compound & symmetry & theory & result \\
\hline
Ga$_{3}$Ru & P4$_{2}$/mnm, No. 136 & r²SCAN & formation energy from the elements -0.4 eV atom⁻¹ \\
AlBr$_{2}$O$_{6}$F & C2/c, No. 15 & a learned potential, on a structure that the potential relaxed and DFT didn't & equilibrium volume V$_{0}$ from ML force field relaxation only (no DFT relaxation) 14.10 Å^3/atom; ΔE$_{f}$ with both energy and relaxation from an ML potential instead of DFT -0.904 eV atom⁻¹; energy relative to competing phases from a machine-learning potential, on a geometry optimized with the potential but not with DFT 231 meV/atom \\